According to DFT (r2SCAN), HfGeSi4N8 (space group #82) (remark: doubtful: it includes the strain energy of another functional's geometry) has a mixing enthalpy with respect to I-42d GeSi2N4 and I-42d HfSi2N4 of 63.53 meV/atom.